First-principles data

With PET-OMAD-S (machine-learned potential), we obtain for CrB-type NbB (No. 63) (remark: without LO-TO splitting) a maximum zone-center phonon frequency (no LO-TO splitting) of 584 1/cm.
With r2SCAN, we obtain for YNi3Zn2 (Cmmm) an electron-phonon interaction constant lambda of 0.355 and an electronic mean free path at T = 300 K of 6.404 nm.
With HSE06, we obtain for anti-Ruddlesden-Popper Ca4Sb2O (I4/mmm) (on the lattice of Ca4Bi2O) a computed energy gap of 1.63 eV.
With HSE06, we obtain for HgHf2Ti (No. 123) a mean atomic volume of 20.5 Å^3/atom.
Calculations on TaPt3 (No. 123) with PBEsol yield an elastic constant C13 of 204.7 GPa, an elastic constant C33 of 426.2 GPa, an elastic constant C44 of 119.8 GPa, a direction-averaged Drude plasma frequency of 6.932 eV, an in-plane Drude plasma frequency of 7.834 eV and an unscreened plasma frequency along c of 4.625 eV.
Calculations on PTaO4 (No. 38) with r2SCAN yield a static εr of 25.2.
Calculations on ScMnAsO (No. 129) (under biaxial strain of +0.5% in the (001) plane) with PBEsol yield an average DOS within approximately ±0.2 eV of the Fermi level of 0.354 states/eV per atom, a spin polarization ratio near the Fermi energy of -38.58 %, a maximum site-projected spin moment of 1.685 Bohr magnetons, a ΔE vs. the undeformed cell of 0.520 meV per atom and a ⟨σ∥⟩ (tension positive) of 1.005 GPa.
With LDA, we obtain for In6P5As (No. 25) a mean atomic volume of 25.2 Å^3/atom.